Computed values

Compound  Space group  System  Theory  Result
Ti3Ta2Al11  P4mm  ε_[100] = +3.6%, uniaxial  PBEsol  V/N 15.9 Å³/atom
LaAgO2  P-6m2  -  PBE  a 4.203 Å; c lattice constant 4.810 Å; crystallographic density Dx 6.292 g cm⁻³; avg. NN distance rNN 2.405 Å; shortest bond length from Ag to its first coordination sphere 2.405 Å; distance from silver to the furthest atom in its first coordination sphere 2.426 Å
ordered Ge0.125Si0.875  Pmm2  at 2 gigapascals  PET-MAD-S 1.6 (machine-learned potential)  V/N 20.0 Å³/atom
La2FeAlO6  P4/mmm  -  PET-OMat-S (machine-learned potential)  single-crystal elastic constant C44 116.2 GPa
Mg6S4SeTe  P3m1  -  PBEsol  formation energy from the elements -1.26 eV/atom
Li2MgNb2O7  I4/mmm  -  r2SCAN+rVV10  average electron effective mass 0.46 m_0
Ti6IrAu  Pm-3  +3% uniaxial strain along [001]  PBEsol  V/N 15.8 Å³/atom
Pb2SbNbO6  P4/mmm  -  PBEsol  V/N 14.0 Å³/atom
Au3AgIn  P3m1  (0001)-plane biaxial strain: +1%  PBE  DOS near EF (about ±0.2 eV) 0.314 states/eV per atom
ordered Mg0.75Zn0.25O  Cmmm  (001)-plane biaxial strain: +1.2%  PBEsol  strain energy 2.810 meV atom⁻¹; ⟨σ∥⟩ (tension positive) 4.224 GPa
CuSbSe2O8  Pm  -  PBE  formation energy from the elements -0.47 eV/atom
GdRhB2  Pnma  -  PBE+U  maximum spin magnetic moment on a single atom 6.890 μ_B
Ba2TiNbO6  P4/mmm  -  r2SCAN  DOS near EF (about ±0.2 eV) 0.213 states/eV per atom
Sc2InAlO6  P-6m2  -  PBEsol  average electron effective mass 0.55 m_0
In2SbCl  Pmn21  +2% uniaxial strain along [010], other dimensions held  HSE06@PBE  theoretical band gap 0.52 eV
HfNBr  -  2D sheet  PBE  average in-plane Young's modulus of the sheet 143.5 N/m